First-principles data

Within r2SCAN+rVV10, HNMe2 adsorbed on Si(100)-(2×1), with one OH and one H on each dimer, and every OH on the same side of the row (0.85 intact molecules per nm²) is found to have a surface preparation energy (distortion to the adsorption geometry) of 0.22 eV, a distortion energy of the adsorbate, E_dist,ads of 0.01 eV, an interaction energy of the strained adsorbate and surface in the distortion/interaction analysis of -1.07 eV and an adsorption energy contribution from nonlocal vdW correlation of -0.19 eV.
H_i in amorphous InGaZnO4 with a low mass density of 5.53 g/cm³ (charge state 0, H bonded to Zn (1.69 Å) and In (2.43 Å), closest O 2.27 Å away from H) was studied in r²SCAN (remark: a learned potential made the glass), where its Bader net charge on hydrogen equals -0.15 e.
The complex formed by N substituting for As and a vacancy on the As sublattice in ZB GaAs (defect charge 0, electron spin 1/2, point symmetry ~C1) was studied in r2SCAN on HSE06 geometries (remark: this charge is never the stable one), where its integrated spin density summed over all As sites equals 0.31 electrons, its integrated spin density summed over all Ga sites equals 0.61 electrons and its integrated spin density summed over all N sites equals 0.08 electrons.
the gas-phase dissociative electron attachment e⁻ + BMe2(NHMe) → BMe2⁻ + NHMe was studied in B2GP-PLYP-D3(BJ)//ωB97X-D3(BJ) (remark: not checked against measurements), where its E_th (thermochemical, 0 K) equals 5.57 eV.
Within HSE06 on r2SCAN geometries, an O atom (bonded to 4 In; 3.76 Å from the defect) at interstitial H (charge -1; as a hydroxyl; nearest metals In at 2.6 Å, In at 2.6 Å, Zn at 2.7 Å, In at 2.8 Å and In at 2.8 Å) in a-InGaZnO (In:Ga:Zn = 4:1:1) (remark: such values missed their lab check; a learned potential made the glass; metals trap two of the electrons, and in HSE06 such forms are almost never as stable as charge +1; the sign means little, as η is near 1) is found to have a NQCC C_Q for ¹⁷O of -1.45 MHz.
SiH3(NiPr2) adsorbed on hydroxylated α-Al2O3(0001), with 15.3 bridging OH per nm² (coverage 0.73 per nm², intact) was studied in RPBE-D3//r2SCAN+rVV10 (remark: not checked against measurements), where its adsorption energy E_ads (negative = exothermic) equals -0.73 eV.
Al on C's site in Si2CN4 (Aea2) was studied in r2SCAN with HSE06 band edges (remark: the host's gap may be too narrow; this method missed its lab check), where its (1+/0) defect level above the top of the valence band equals 1.33 eV, its donor ionization energy (1+/0) equals 4.44 eV, its acceptor ionization energy (0/1-) equals 2.37 eV and its (0/1-) defect level below the bottom of the conduction band equals 3.41 eV.
Within ωB97X-D3(BJ), the gas-phase reaction H2O + cyclo[OSiH2OSiH2OSiH2OSiH2] → HOSiH2OSiH2OSiH2OSiH2OH (second reactant: a molecular model of a siloxane ring of four Si; surface modeled: silica) is found to have a change in entropy from reactants to products at 298 K and 1 bar of -128.1 J/(mol K) and a zero-point energy difference (products minus reactants) of 8.9 kJ mol⁻¹.
Within r²SCAN, P_Ru at the (111) CTB in Ru (Fm-3m) is found to have a net atomic charge of P from Bader analysis, site nearest the fault plane of -0.39 e, a nearest-neighbor distance of P on the site nearest the fault plane of 2.665 Å, a Q_Bader(P), far from the fault of -0.41 e, a nearest-neighbor distance of P far from the fault of 2.697 Å and a relaxation volume far from the fault of -1.0 Å3.
solid Zr(C17H29)(C7H7) (C17H29 has SMILES CC(C)c1c[c-](C(C)C)c(C(C)C)c1C(C)C, C7H7 has SMILES C1=CC=C[CH-]C=C1) (molecular crystal in the P21/c structure, primitive cell of 4 formula units) was studied in rev-vdW-DF2, where its density equals 1.321 g/cm^3 and its unique-axis cell parameter equals 8.588 Å.
SiMe3(OMe) adsorbed on fluorinated monoclinic HfO2(-111), with 18.3 F per nm² (0.76 intact molecules per nm²) was studied in ωB97M-V//r2SCAN+rVV10 (remark: not checked against measurements; the surface is metastable, as it has a lower form; a bond of the surface opens), where its adsorption energy E_ads (negative = exothermic) equals -1.34 eV.
adsorbed B2 on the Si-terminated (011) surface of MnP-type RhSi (axis convention b < a < c) was studied in RPBE//rev-vdW-DF2 (remark: the same calculation in rev-vdW-DF2 missed its lab check), where its energy of formation from BH3(g) and H2(g) equals -0.23 eV.
Within r2SCAN + a Boltzmann size-effect model, η2-CuAl ((010) single crystal, in-plane transport perpendicular to [001], fully diffuse surface scattering (p = 0)) (remark: not checked against measurements; its bulk resistivity comes from a calculation that missed its lab check) is found to have a film resistivity ρ at t = 5 nm, T = 295 K of 15.4 μΩ cm, a film resistivity ρ at t = 10 nm, T = 295 K of 11.8 μΩ cm and a film resistivity ρ at t = 20 nm, T = 295 K of 9.34 μΩ cm.
An O atom (bonded to 1 In, 1 Ga and 2 Zn; 3.01 Å from the defect) at an O vacancy holding one H (charge -1; as H on metal; the missing O was bonded to 3 In and 1 Zn; nearest metals Zn at 1.9 Å, In at 2.2 Å, In at 2.6 Å, In at 3.1 Å and Zn at 3.7 Å) in amorphous In-Ga-Zn oxide (In:Ga:Zn = 1:1:2) was studied in LAK on r2SCAN geometries (remark: such values missed their lab check; a learned potential made the glass; metals trap two of the electrons, and in HSE06 such forms are almost never as stable as charge +1; includes a lasting rearrangement of the glass), where its NQCC C_Q for ¹⁷O equals -1.85 MHz.
AlMe2Cl adsorbed on bare monoclinic WO3(001) (0.92 intact molecules per nm²) was studied in RPBE-D3//r2SCAN+rVV10 (remark: not checked against measurements; at best metastable, as a reacted form is lower in r2SCAN+rVV10), where its adsorption energy relative to half a free dimethylaluminum chloride molecule, [AlMe2Cl]2 equals -0.56 eV.
A C atom (bonded to O and Co; one of 3 alike) of intact adsorbed dicobalt hexacarbonyl tert-butylacetylene on bare RuAl(110) (coverage 1.00 per nm²) was studied in RPBE ΔSCF on r2SCAN+rVV10 geometries (remark: not checked against measurements; at best metastable, as a reacted form is lower), where its core-level C 1s binding-energy shift (relative to C bonded to O and Co in gaseous CCTBA, after adding the adsorbate-free surface's work function) equals -2.06 eV.
a free-standing (110) film of 7 cation layers cut from rock salt (Fm-3m) ZnO (bare) was studied in one-shot HSE06 on r2SCAN+rVV10 orbitals and geometries (remark: this method missed its lab check; it may have no barrier to the lower form; only metastable; the k-mesh can miss a band edge), where its ionization energy from the bulk VBM averaged over both surfaces equals 6.73 eV.
Within RPBE//r2SCAN+rVV10, the etch step (*Si)SiCl3 + H(g) → *Si• + SiHCl3(g) (H• breaking the last Si-Si back bond; once the site has reacted with 2 Cl2) on Si0.5Ge0.5(100)-(2×1), with one Cl on each dimer atom (1.22 nm² cell) (remark: r2SCAN+rVV10 missed its lab check on barriers; includes the strain of a crowded layer; one random arrangement of the alloy; other bonds change too; semilocal DFT tends to lower or remove radicals' barriers; the saddle covers only part of the step) is found to have a reverse reaction barrier with the products still adsorbed of 5.47 eV.
Within CCSD(T)//ωB97X-D3(BJ), the gas-phase dissociative ionization e⁻ + Te(tBu) → Te + tBu⁺ + 2 e⁻ (remark: not checked against measurements) is found to have an E_th (thermochemical, 0 K) of 8.80 eV.
The reaction O-H* + Mo(NtBu)2(NMe2)2 → O-Mo(NtBu)2(NMe2)* + HNMe2 (Mo(NtBu)2(NMe2)2 = bis(tert-butylimido)bis(dimethylamido)molybdenum) on amorphous TiO2 with 4.1 OH per nm² (1.46 nm² cell, gas at 10 Pa) was studied in transition-state theory on rev-vdW-DF2//r2SCAN+rVV10 (remark: this method missed its lab check on sticking probabilities; a lower path may exist; one patch of a glass that a learned potential made; with estimated vibrations), where its Arrhenius parameter E_a for the rate constant from the adsorbed state at 250 °C equals 0.16 eV, its decadic logarithm of the rate coefficient in s⁻¹ for reaction out of the adsorbed state at 250 °C equals 12.3, its log10 of the reverse rate constant in s⁻¹ at 250 °C equals 3.7 and its log10 of the reactive uptake coefficient at 250 °C equals -0.7.
HCHO(a) → CH2(a) + O(a) on the Al-terminated (001) face of θ-CuAl2 was studied in RPBE//rev-vdW-DF2, where its transition-state energy relative to the adsorbed reactant equals 0.65 eV and its apparent activation barrier, referenced to the gas-phase reactant equals -1.24 eV.
Within ωB97X-D3(BJ), gaseous Si(OSiH3) (name: (siloxo)silicon) is found to have a net atomic charge on the central Si from Hirshfeld population analysis of 0.17 e, a Hirshfeld charge on the siloxo ligand of -0.17 e, a Hirshfeld spin population on the central Si atom of 0.89 and a Hirshfeld spin population on the siloxo ligand of 0.11.
Within ωB97M-V//ωB97X-D3(BJ), the gas-phase dissociative ionization e⁻ + SnCp(OH) → Sn(OH)⁺ + Cp + 2 e⁻ (remark: not checked against measurements) is found to have an E_th (thermochemical, 0 K) of 9.32 eV.
Within RPBE//rev-vdW-DF2, the reaction Rh(CH2CHCH2)3(g) + 3/2 Al(CH3)2Cl(g) → RhAl(s) + 1/2 AlCl3(g) + 3 CH3CHCH2(g) + 3/2 C2H2(g) + 3/2 H2(g) (remark: this method missed its lab check, putting depositions too far uphill) is found to have a reaction energy (electronic) of 0.47 eV, a reaction Gibbs energy at 200 °C with all gaseous species at partial pressures of 1 bar of -2.52 eV, a reaction Gibbs energy at 300 °C with all gaseous species at partial pressures of 1 bar of -3.07 eV and a reaction Gibbs energy at 400 °C with all gaseous species at partial pressures of 1 bar of -3.61 eV.